Compound & Symmetry & Theory & Average first-shell bond length around the Sb site [Å] \\
\hline
monoclinic Te4Sb3AsSe2 & Cm & r2SCAN+D3(BJ) & 2.970 \\